- Ca4IrSn8 [Pmm2, #25]: r2SCAN meta-GGA absorption of a small sphere in water (400 to 700 nm) 21 μm²/μm³, absorption of a small sphere in water (700 to 1350 nm) 4.1 μm²/μm³
- Zr4CN3 [R-3m, #166]: r2SCAN meta-GGA absorption of a small sphere in water (400 to 700 nm) 46 μm²/μm³, absorption of a small sphere in water (700 to 1350 nm) 1.5 μm²/μm³
- Na3CmF8 [I4/mmm]: r2SCAN meta-GGA absorption of a small sphere in water (400 to 700 nm) 7.8 μm²/μm³, absorption of a small sphere in water (700 to 1350 nm) 7.2 μm²/μm³
- YPt3Cu2 [P6/mmm, #191]: r2SCAN meta-GGA absorption of a small sphere in water (400 to 700 nm) 15 μm²/μm³, absorption of a small sphere in water (700 to 1350 nm) 4.4 μm²/μm³